DFT results

[PBE0-D3(BJ)] gas-phase reaction InH2(NEtMe) → InH2 + NEtMe: In-L bond length in the reactant (L = leaving ligand, bound through N) = 2.025 Å, total WMBO to the leaving ligand = 1.00, relaxed force constant of the breaking bond = 284 N/m, net Bader charge on the leaving group in the reactant = -0.52 e, bond snapping energy (electronic, unrelaxed fragments) = 270 kJ/mol